First-principles data

CuBSeS [I212121] by r2SCAN → formation energy per atom -0.31 eV/atom
ordered NiGa₀.₇₅Al₀.₂₅ [Cm], spin polarisation off by r2SCAN → formation energy per atom -0.40 eV/atom
ZnVP₂S₆ [C2] by r²SCAN+rVV10 → site magnetic moment (max.) 2.34 μ_B, saturation magnetic polarisation J_s 0.00 T, ferromagnetic stabilization energy relative to the lowest competing magnetic order -8 meV per magnetic atom
Zr2ZnAs [P21/m], (100) surface by r2SCAN → work function 4.24 eV
Hf₃Cr₂Ga₆ [Pmmn] by r2SCAN → site magnetic moment (max.) 2.97 μ_B, saturation magnetic polarisation J_s 0.00 T, magnitude of the spin polarization at the Fermi level 0.00 %, ferromagnetic stabilization energy relative to the lowest competing magnetic order -241 meV per magnetic atom
CeRuGe₅ [C2/m] by r2SCAN → formation energy per atom -0.28 eV/atom
Ca₃C₃Br₂ [Cmcm] by r2SCAN → calculated bandgap energy 1.54 eV
Hg₂CdS₃ [Cc] by a photovoltaic cell's simulation (drift-diffusion, with HSE06's gap and AMSET on r²SCAN's bands) → optical-to-electrical conversion efficiency under 520 nm laser irradiation 17.7 %, fill factor under 520 nm laser illumination 75 %, I_sc per watt of incident laser power at 520 nm 413 mA/W, Voc (520 nm laser) 0.57 V
Pd₃Cu₅ [Cmmm], (221)-oriented surface by r2SCAN → specific surface energy 1.52 J m-2
chalcopyrite ZnSiP₂ by the relaxation of a second structure type (r²SCAN) → ΔE_g (DFT) for the transition to the α-NaFeO₂-type phase -1.56 eV, volume change on transformation to the α-NaFeO₂-type structure -17.8 %
SrMoF₆ [C2/m] by the RPA on the spins' coupling (on r²SCAN+U's orbitals) (remark: too small to rank the orders) → FM stabilisation energy in the random-phase approximation (RPA) 0.0 meV per magnetic atom
ZnSnO₂ [C2/m] by r²SCANh → calculated bandgap energy 2.48 eV